r²SCAN on HSE06 geometries predicts that Y on Zr's site in monoclinic ZrO2 (P21/c) (charge 0, spin 1/2, about C1 symmetry, nucleus: Zr with 7 O at 2.05 to 2.25 Å, 2.17 Å from the atom with the most spin) (remark: a lower, rearranged state exists; the isotropic part is numerically unsure by about 3 MHz; the isotropic part lacks core polarization; in a test radical the isotropic part was over 25% off the all-electron value) has an a_iso(⁹¹Zr) of 8.12 MHz.
PBEsol on HSE06 geometries gives a Zr–Zr defect pair (Zr_Al–Zr_Al) in sapphire (alumina) (charge +1, spin 1/2, about D3 symmetry, nucleus: Zr with 6 O at 2.02 to 2.16 Å, part of the defect and with the most spin, mean of 2 alike) (remark: hardly checked against measurements for such a metal; much of the isotropic part may be the PAW potential's error; the isotropic part is numerically unsure by about 3 MHz; the orbital term is left out, and may be large; the isotropic part lacks core polarization) an a_iso(⁹¹Zr) of 16.4 MHz.
DFT-HSE06 predicts that Hf-site Zn in HZO (Pc, no. 7) (polar orthorhombic phase, Hf and Zr in alternate (001) planes, charge -1, spin 1/2, about C1 symmetry, nucleus: Zr with 7 O at 2.01 to 2.28 Å, 2.28 Å from the atom with the most spin) (remark: this charge is never the stable one; the isotropic part is numerically unsure by about 3 MHz; the isotropic part lacks core polarization) has an a_iso(⁹¹Zr) of 8.91 MHz.
DFT-HSE06 gives a Ca–Zr defect pair (Ca_Al–Zr_Al) in aluminum nitride (charge +1, spin 1/2, about C1 symmetry, nucleus: Zr with 4 N at 1.99 to 2.07 Å, part of the defect, 4.73 Å from the atom with the most spin) (remark: the isotropic part is numerically unsure by about 3 MHz; the isotropic part lacks core polarization) an a_iso(⁹¹Zr) of 0.06 MHz.
PBEsol on HSE06 geometries gives an Al–F defect pair (Al_Si–F_O) in zircon-type ZrSiO4 (charge -1, spin 1/2, about Cs symmetry, nucleus: Zr with 7 O at 2.16 to 2.34 Å and 1 F at 2.25 Å, with the most spin) (remark: hardly checked against measurements for such a metal; much of the isotropic part may be the PAW potential's error; the isotropic part is numerically unsure by about 3 MHz; the orbital term is left out, and may be large; the isotropic part lacks core polarization) an a_iso(⁹¹Zr) of 95.6 MHz.